When a sheet of In4SSeTe2 is calculated with PBE, the mixing energy relative to isostructural In4Se3S and In4Te3S sheets is -0.191 meV per atom.